Calculations on Ge diffusion along the coincident-site Ru(0001)/TiN(111) heterointerface (Ti-terminated TiN) (16:13 coincidence cell, rotation angle 13.9°, TiN strained by 0.3% and 0.3%) with r²SCAN (remark: this method missed its lab check; an idealized interface) yield a Ge_Ru–V_Ru pair migration barrier along [2$\bar{1}$$\bar{1}$0] of 2.24 eV and a Ge_Ru–V_Ru pair migration barrier along [01$\bar{1}$0] of 2.24 eV. Calculations on Ge diffusion in bulk hcp Ru with PBEsol (remark: the same calculation in r2SCAN missed its lab check) yield a Ge–V pair migration energy (Ru sites) of 2.14 eV.